{"formula": "ScVFe", "sg": "Imma", "xc": "r²SCAN", "magnitude of the V quadrupole coupling constant [MHz]": 3.20, "highest pure quadrupole resonance frequency of vanadium [MHz]": 0.655, "principal EFG component V_zz at the Fe site [×10²¹ V/m²]": -3.36, "(V_xx − V_yy)/V_zz at the Fe site": 0.24}
{"formula": "monoclinic V₂KTeO₈", "sg": "C2/m", "xc": "r²SCAN", "magnitude of the V quadrupole coupling constant [MHz]": 3.37, "highest pure quadrupole resonance frequency of vanadium [MHz]": 0.705, "principal EFG component V_zz at the Te site [×10²¹ V/m²]": 3.48, "(V_xx − V_yy)/V_zz at the Te site": 0.49}
{"formula": "tetragonal Rh₆MnNb", "sg": "P4/mmm", "xc": "r²SCAN", "magnitude of the Mn quadrupole coupling constant [MHz]": 2.56, "highest pure quadrupole resonance frequency of manganese [MHz]": 0.768}
{"formula": "SrIrIn2Ga2", "sg": "Pmma", "xc": "r²SCAN", "magnitude of the In quadrupole coupling constant [MHz]": 171, "highest pure quadrupole resonance frequency of indium [MHz]": 28.4}
{"formula": "hexagonal Cr₃ZrGe₂", "sg": "P6₃/mmc", "xc": "r²SCAN", "magnitude of the Ge quadrupole coupling constant [MHz]": 23.4, "highest pure quadrupole resonance frequency of germanium [MHz]": 3.90}
{"formula": "Sr2BiNiO6", "sg": "I4/m", "xc": "r2SCAN+U", "magnitude of the Bi quadrupole coupling constant [MHz]": 193, "highest pure quadrupole resonance frequency of bismuth [MHz]": 32.1, "principal EFG component V_zz at the Ni site [×10²¹ V/m²]": -0.74, "(V_xx − V_yy)/V_zz at the Ni site": 0.00, "magnitude of the Ni quadrupole coupling constant [MHz]": 2.90, "highest pure quadrupole resonance frequency of nickel [MHz]": 1.45}
{"formula": "HfCrP", "sg": "Pnma", "xc": "r²SCAN", "magnitude of the Cr quadrupole coupling constant [MHz]": 5.96, "highest pure quadrupole resonance frequency of chromium [MHz]": 3.21, "principal EFG component V_zz at the P site [×10²¹ V/m²]": 1.35, "(V_xx − V_yy)/V_zz at the P site": 0.66}
{"formula": "RbNaCd3S4", "sg": "Cm", "xc": "r2SCAN+rVV10", "magnitude of the Na quadrupole coupling constant [MHz]": 3.99, "highest pure quadrupole resonance frequency of sodium [MHz]": 2.03}
{"formula": "tetragonal Cu₂NbZrGe₄", "sg": "P4mm", "xc": "r²SCAN", "magnitude of the Nb quadrupole coupling constant [MHz]": 27.1, "highest pure quadrupole resonance frequency of niobium [MHz]": 4.51, "principal EFG component V_zz at the Cu site [×10²¹ V/m²]": 1.70, "(V_xx − V_yy)/V_zz at the Cu site": 0.03, "magnitude of the Cu quadrupole coupling constant [MHz]": 9.03, "highest pure quadrupole resonance frequency of copper [MHz]": 4.52}
{"formula": "orthorhombic La₅Ge₂Bi₂", "sg": "Cmce", "xc": "r2SCAN+rVV10", "magnitude of the Bi quadrupole coupling constant [MHz]": 144, "highest pure quadrupole resonance frequency of bismuth [MHz]": 22.0}
{"formula": "tetragonal InZn₃Sr", "sg": "I4mm", "xc": "r²SCAN", "magnitude of the In quadrupole coupling constant [MHz]": 35.1, "highest pure quadrupole resonance frequency of indium [MHz]": 5.85}
{"formula": "hexagonal Ga₃CuTi₅", "sg": "P6₃/mcm", "xc": "r²SCAN", "magnitude of the Ga quadrupole coupling constant [MHz]": 19.8, "highest pure quadrupole resonance frequency of gallium [MHz]": 10.1}
{"formula": "monoclinic Zn₂CaF₆", "sg": "C2/m", "xc": "r²SCAN", "magnitude of the Zn quadrupole coupling constant [MHz]": 6.82, "highest pure quadrupole resonance frequency of zinc [MHz]": 1.81}
{"formula": "Rb2K2IrO4", "sg": "C2/m", "xc": "r²SCAN", "magnitude of the K quadrupole coupling constant [MHz]": 5.29, "highest pure quadrupole resonance frequency of potassium [MHz]": 2.83, "principal EFG component V_zz at the O site [×10²¹ V/m²]": -7.46, "(V_xx − V_yy)/V_zz at the O site": 0.09, "magnitude of the O quadrupole coupling constant [MHz]": 4.62, "highest pure quadrupole resonance frequency of oxygen [MHz]": 1.38}
{"formula": "tetragonal Al₅RuLa", "sg": "P4/mmm", "xc": "r²SCAN", "magnitude of the Ru quadrupole coupling constant [MHz]": 23.2, "highest pure quadrupole resonance frequency of ruthenium [MHz]": 6.97}
{"formula": "hexagonal Sn₃TiSr", "sg": "P6₃/mmc", "xc": "r²SCAN", "magnitude of the Ti quadrupole coupling constant [MHz]": 16.1, "highest pure quadrupole resonance frequency of titanium [MHz]": 3.45, "principal EFG component V_zz at the Sn site [×10²¹ V/m²]": 6.72, "(V_xx − V_yy)/V_zz at the Sn site": 0.85}